* metal-ferroelectric-metal stack of (001)-oriented P4mm BaTiO3 and Al(001) electrodes at zero bias, 16 cation planes thick, ending in TiO2 below and BaO above, fcc Al strained to fit the film, started as one domain, polarized away from the top interface: r2SCAN+rVV10 (remark: not checked against measurements; an electrode reconstructed; carriers spilled into the film in r2SCAN+rVV10, so barriers and fields reflect a pinned band edge, not the interface) zero-field polarization Pz of the local structure in the middle of the film 28.7 μC/cm², D (mid-film) 29.1 μC/cm²
* polar Pca2_1 ZrO2(111) slab between the (0001) faces of two ruthenium electrodes shorted together, 6 cation planes thick, hcp Ru strained to fit the film, abrupt single-domain model, polarization counted from cubic fluorite, with 1/2 F added for each outermost cation at its top interface, polarized toward the top interface: r2SCAN+rVV10 (remark: not checked against measurements; the film became distorted at an interface) out-of-plane zero-field polarization of the structure at the film center, relative to cubic fluorite 40.0 μC/cm², εzz at the film center (relative to bulk at the same in-plane lattice) -0.6 %, average out-of-plane polar cation–anion displacement in the bulk 0.17 Å